First-principles data

GaZnPdMg2 in P21/m
functional: r²SCAN
bulk resistivity times mean free path along the axis where the product is largest: 23.1 ×10⁻¹⁶ Ω m²

Ir6ZrY5 in Cmmm
functional: r²SCAN
bulk resistivity times mean free path along the axis where the product is largest: 27.4 ×10⁻¹⁶ Ω m²

ZrErSb in I4/mmm
functional: r²SCAN
bulk resistivity times mean free path along the axis where the product is largest: 24.2 ×10⁻¹⁶ Ω m²
degree of spin polarization of the current: 15 %

Au2Ga3 in P-3m1
functional: r²SCAN
bulk resistivity times mean free path along the axis where the product is largest: 10.8 ×10⁻¹⁶ Ω m²

TiMnRh6 in P4/mmm
functional: r²SCAN
bulk resistivity times mean free path along the axis where the product is largest: 10.9 ×10⁻¹⁶ Ω m²

NiTaB2 in Pnma
functional: r²SCAN
bulk resistivity times mean free path along the axis where the product is largest: 50.6 ×10⁻¹⁶ Ω m²

Ag8Mg3 in C2/m
functional: r²SCAN
bulk resistivity times mean free path along the axis where the product is largest: 11.0 ×10⁻¹⁶ Ω m²

Ta4CaSe8 in R-3m
functional: r²SCAN
bulk resistivity times mean free path along the axis where the product is largest: 123 ×10⁻¹⁶ Ω m²